At the r²SCAN+rVV10 level, the (01-12) In2 Sb4 Se9 surface (P-3c1) shows a surface energy per unit area of 0.29 J m⁻².

At the HSE06 with independent particles level, Sc3AlO6 (R-3) shows an Abbe number from the HSE06 band structure of 48.1 and an ion-clamped IPA dielectric constant computed on HSE06 bands of 3.56.

According to BSE on r²SCAN, palmierite-type Sr3V2O8 has an O K-edge linear dichroism of 1.51 Mb and a BSE core-exciton binding energy of the first O K-edge peak of 2.9 eV.

According to r²SCAN+rVV10, λ-NdBO3 (remark: 4f moments left out) has a net magnetization of 0.00 μ_B/atom.

According to r²SCAN, Fe4 Ge3 Mn1 (Pm) has a mean atomic volume of 13.1 Å³/atom.

According to r²SCAN, Ba1 Nb1 S3 (Pm-3m) has a net magnetization of 0.03 μ_B/atom.

At the r²SCAN level, Ag4 Ca2 Sr1 (Immm) shows a bulk modulus B0 of 40 GPa.

At the HSE06, on the structure from r²SCAN+U, of the electrons alone, at long wavelengths level, Ba1 Cu2 O10 Pt1 Sr2 Y2 (Cm) shows an optical birefringence of 0.155 and a refraction index of 2.047.

According to r²SCAN+rVV10, the (1 0 0) ordered SnTe0.5S0.5 surface (P2_1/m) (remark: perhaps lowered by a distortion) has a surface energy per unit area of 0.39 J m⁻².

According to PBEsol, the (1 0 1) NP-LaPdSn surface has a surface energy per unit area of 0.90 J m⁻².

At the r²SCAN+rVV10 level, Hg4Te3S (Pmn21) shows a net magnetization of 0.00 μ_B/atom.

As measured, TaSi2 (P6222) has a superconducting temperature of 0.353 K. At the anisotropic Eliashberg theory in r²SCAN level, C40 TaSi2 shows an anisotropic Migdal–Eliashberg critical temperature Tc calculated with r²SCAN of 0.3 K.

At the Boltzmann equation in PET-OMat, on a structure that the potential relaxed and DFT didn't level, CoCr2O4 spinel (temperature: 300) (remark: without scattering by spins) shows an average lattice thermal conductivity at 300 K from the Boltzmann transport equation with a machine-learned potential of 42.85 W/m-K, a κL along the highest-κL direction (BTE, MLIP, 300 K) of 42.85 W/m-K, a phonon thermal conductivity κph in the direction where it is lowest, from the Boltzmann equation with an ML potential at 300 K of 42.85 W/m-K, a highest-to-lowest directional ratio of lattice thermal conductivity κl at 300 K obtained by solving the BTE with a machine learning potential (MLP) of 1.00, a mean phonon thermal conductivity κph at 300 K for isotopically pure material (Boltzmann transport, machine-learned force field) of 43.22 W/m-K and a BTE-calculated a-axis lattice thermal conductivity κL at T = 300 K using a machine learning potential (MLP) of 42.85 W/m-K.

According to AMSET without the carriers' screening of phonons (r²SCAN's bands fitted to HSE06's, with spin-orbit coupling), Al1 Cu1 Se1 Te1 (Cc) has a Fröhlich scattering fraction for holes in the impurity-free crystal at 600 K of 97 %, a ratio of the maximum p-type power factor along the best axis to the worst-axis power factor at the same carrier concentration (AMSET, 600 K) of 1.5, a p-type PF_max (AMSET, best axis, 600 K) of 19.2 μW/(cm K²), an AMSET electrical conductivity at 600 K for a hole concentration of 10¹⁹ cm⁻³ of 39 S/cm and a μh (p = 10¹⁹ cm⁻³, 600 K, AMSET) of 24 cm²/(V s).

At the r²SCAN+rVV10 level, Ga2 In1 Nd2 (P4/mbm) shows a mean atomic volume of 24.6 Å³/atom.

According to r²SCAN+rVV10, S1 Se2 Zn3 (Cc) has a calculated density of 5.00 g/cc, an energy relative to competing phases of 5 meV/atom and an E_coh of 3.13 eV atom⁻¹.

At the Boltzmann equation in r²SCAN level, KNaMg2Si4O10F2 (C2/m) shows a r2SCAN BTE coherent share of κ_lat at 300 K of 9.62 %, a r2SCAN Boltzmann-transport lattice thermal conductivity anisotropy (highest/lowest direction) at 300 K of 12.67, a smallest principal value of the lattice thermal conductivity tensor at 300 K from the Boltzmann transport equation with r²SCAN of 0.92 W/m-K, a r2SCAN Boltzmann-equation mean phonon linewidth relative to frequency at 300 K of 1.81 %, an average κL at 300 K (BTE, r2SCAN) of 8.02 W/m-K and an average lattice thermal conductivity at 300 K for a grain size of 20 nm (r2SCAN) of 5.24 W/m-K.

According to r²SCAN, the (011) surface of Ti3SiN (Cmcm) has a WF of 3.73 eV.

In the lab, B2 V3 (P4/mbm) shows a band gap of 0 eV (metallic, no gap). At the r²SCAN level, B2 V3 (P4/mbm) shows a calculated bandgap energy of 0.00 eV.

At the r²SCAN+rVV10 level, Rh2Se3 (R-3m) shows a formation energy per atom of -0.39 eV atom⁻¹.

At the linear response in r²SCAN level, N4 Sc4 Ti1 (I4/m) shows an electron-phonon mass enhancement parameter λ of 0.26.

According to r²SCAN+rVV10, the (010) surface of LaHg2Te (Cmcm) has a WF of 3.16 eV.

At the r²SCAN level, the (1 1 0) Ga1 Na1 Se4 Zn2 surface (I-42m) shows a surface energy per unit area of 0.36 J m⁻².

According to phonons at Γ and the response to a field (r²SCAN+rVV10), Ca3(BO3)P (P63/mmc) has a static dielectric constant used in AMSET of 12.9 and an effective polar phonon frequency in energy units of 48 meV.

According to r²SCAN, harmonic, rock-salt ZrN (Fm-3m) has a phonon cutoff frequency from r2SCAN of 508 1/cm, an ω_min at cell-doubling q-points (r2SCAN, negative if imaginary) of 157 1/cm and a ratio of the upper to the lower edge of the first phononic band gap (r2SCAN, 1 if gapless) of 1.903.

At the r²SCAN level, Cd3 Np1 O6 (R-3) shows a bulk modulus B0 of 121 GPa.

According to r²SCAN+U, MgMnF5 (C2/c) has a maximum on-site magnetic moment of 3.26 Bohr magnetons, a μ_0M_s of 0.00 T and a min(E_non-FM) − EFM of -1 meV per magnetic atom.

At the r²SCAN+U level, the (100) surface of NiSnF4 (C2/c) shows an ionization potential (IP) of 6.17 eV.

At the r²SCAN+D4 level, Ne1 P2 (P-3m1) shows a calculated density of 1.99 g/cc and an energy relative to competing phases of 65 meV/atom.

According to r²SCAN, the (1 1 1) B2 ScCd surface (Pm-3m) has a WF of 3.43 eV.

According to HSE06, In2 O6 Sn1 Zn1 (R3) has a calculated smallest valence-to-conduction band separation at the same k-point of 3.00 eV and a calculated E_gap with SO coupling of 2.97 eV.

At the the Boltzmann equation for a metal (on r²SCAN's electron-phonon coupling, with PBEsol's spin-orbit correction) level, Hf1 Sb1 (P2_13) shows an electron mean free path at 300 K of 8.7 nm, a phonon contribution to the electrical resistivity at 300 K of 23.18 μΩ-cm, a r2SCAN square-wire resistivity ρ (w = 8 nm, T = 300 K, any SOC correction included) of 43.2 μΩ-cm, a τ_Drude (300 K, r2SCAN, SOC-corrected where applicable) of 13.7 fs, a resistivity anisotropy ρ_max/ρ_min (r2SCAN, with any spin-orbit correction) of 1.00 and an electrical resistivity due to phonon scattering at 300 K in the direction of highest conductivity (r²SCAN plus any spin-orbit coupling correction) of 23.18 μΩ-cm.